HSE06 hybrid DFT run on monoclinic Sr2(O2)F2(110) slab in C2/m, top layer SrF, then O, from the bulk band edges finished: E_vac − E_CBM = 1.36 eV